formula	symmetry	system	theory	result
HfTi4C2N3	R3m	-1% biaxial strain in the (0001) plane	GFN1-xTB (tight binding)	strain energy per atom 2.358 meV/atom; avg. in-plane stress (+ = tension) -4.626 GPa
L12 Fe3Ga	-	+1.5% axial strain in the [001] direction	DFT-PBEsol	D_calc 8.404 g/cm3; mean NN distance 2.532 Å; shortest Ga nearest-neighbour distance 2.532 Å; distance from gallium to the furthest atom in its first coordination sphere 2.559 Å; mean ε_trans -0.633 %